Calculated properties

## unsupported (11-20) nanosheet of 10 cation layers taken from the wurtzite polymorph of AlN (P6_3mc), NH3 adsorbed on both faces, 1 per 27 Å² on each
one-shot HSE06 on r2SCAN+rVV10 orbitals and geometries results
remark: this method missed its lab check; sensitive to the arrangement of H; the k-mesh can miss a band edge
ionisation energy (from the bulk band edge, mean of both faces): 6.51 eV

## clean (0001) facet of Ru, reaction Hf(MeCp)2Me(OMe) → C14H19HfO* + H* (by C-H scission; Hf(MeCp)2Me(OMe) = methoxo(methyl)bis(methylcyclopentadienyl)hafnium) at a full inhibitor layer of acetylacetone (enol) (bound by Hacac → C5H7O2* + ½ H2; 2.5 per nm²), less one molecule per cell,, 10 Pa gas pressure, 1.57 nm² cell
transition-state theory on optB88-vdW//r2SCAN+rVV10 results
remark: not checked against measurements; with estimated vibrations
Arrhenius activation energy of the reaction from the adsorbed state (250 °C): 1.01 eV
log10 of the rate constant of the reaction from the adsorbed state in s⁻¹ (250 °C): 0.7
log10 of the reverse rate constant in s⁻¹ (250 °C): 7.8
log10 of the reaction probability per collision (250 °C): -6.9

## the aqueous equilibrium [Zn(NH2OH)(H2O)5]²⁺ ⇌ [Zn(NH2OH)(OH)(H2O)4]⁺ + H⁺, ligand, in any protonation state: hydroxylamine
ωB97M-V/SMD//B3LYP-D4 with 12 explicit outer waters plus a DLPNO-CCSD(T) correction found without them results
remark: the same calculation in ωB97M-V/SMD missed its lab check; the method's mean absolute error on like measurements is 1.9 log units
pKa at 25 °C: 6.3

## InGaZnO4 (amorphous), Zn atom (bonded to 5 O; 2.40 Å from the defect) at interstitial H (charge +1; as a hydroxyl; nearest metals Zn at 2.2 Å, Zn at 2.4 Å, Zn at 2.7 Å, In at 2.7 Å and In at 2.9 Å)
LAK on r2SCAN geometries results
remark: such values missed their lab check; a learned potential made the glass
quadrupole coupling C_Q of ⁶⁷Zn: 21.2 MHz

## non-crystalline HfO2 with 6.7 surface OH groups per square nanometer, reaction OH* + CF3C2H4SH → C3H4F3S* + H2O, 10 Pa gas pressure, 1.19 nm² cell
transition-state theory on optB88-vdW//r2SCAN+rVV10 results
remark: r2SCAN+rVV10 missed its lab check on sticking probabilities; one patch of a glass that a learned potential made; the product can fall back, so it assumes a further step that takes 1 s; with estimated vibrations
log10 of the net rate per site in s⁻¹, ignoring competing reactions (150 °C): -3.7
log10 of the net rate per site in s⁻¹, ignoring competing reactions (250 °C): -3.5
log10 of the net rate per site in s⁻¹, ignoring competing reactions (350 °C): -2.5
log10 of the net rate per site in s⁻¹, ignoring competing reactions (450 °C): -1.8

## NH2 adsorbed on Mo(110) precovered with 1.7 (CH3)3CN per nm², 1.75 nm² cell
rev-vdW-DF2 results
shortest bond from adsorbate N to surface Mo: 2.17 Å
N-H bond length within the adsorbate: 1.02 Å

## fluorinated monoclinic ZrO2(-111), with 18.0 F per nm², etch step HBr(g) → Br (on 1 Zr) + H (on 1 O) (HBr splitting its H-Br bond, starting over Zr and O), cell area 1.33 nm²
HSE06-D3(BJ)//r2SCAN+rVV10 results
remark: a surface atom is also pulled from its site; the surface is metastable, as it has a lower form
calculated gap of the thin slab with its surface states (with the products adsorbed): 4.72 eV

## Cl-passivated Si(110), reaction SiH2(g) + Cl* → SiH2Cl* (insertion in a surface bond) at a surface Si atom, 1.25 nm² supercell
HSE06-D3(BJ)//r2SCAN+rVV10 results
remark: not checked against measurements; includes the strain of a crowded layer
activation barrier (from the adsorbed state): 0.38 eV
reverse barrier: 2.58 eV